Calculated properties

Task: estimate the r2SCAN+rVV10 result for STa (111) [P4/nmm, no. 129].
Answer: surface energy per unit area 0.5 J/m^2

Q: What does r2SCAN give for GeHf3Si5 (131) [F222, no. 22]?
A: The surface energy per unit area is 1.6 J/m^2.

Task: estimate the r2SCAN result for Os2Re3Sc2Zr (11-20) [R-3m, no. 166].
Answer: surface energy per unit area 2.6 J/m^2

Task: estimate the r2SCAN+rVV10 result for Ga2S4Sr (121) [Fddd, no. 70].
Answer: surface energy per unit area 0.6 J/m^2